hydroxylated α-Al2O3(0001), with 15.3 bridging OH per nm², then modified (added HF: 0.7 per nm²), recoil ejection of F from the surface, one trajectory with 9.583 eV imparted along the outward normal to F lying 3.22 Å below the uppermost atom and held to the surface by 2 F-Al bonds, 1.37 nm² surface cell at 0 K
functional: r²SCAN molecular dynamics
rise of the F (at 5.55 fs): 0.54 Å
rise of the F (at 11.52 fs): 1.07 Å
rise of the F (at 16.9 fs): 1.52 Å
rise of the F (at 23.86 fs): 2.06 Å
rise of the F (at 30.07 fs): 2.50 Å
rise of the F (at 37.98 fs): 3.04 Å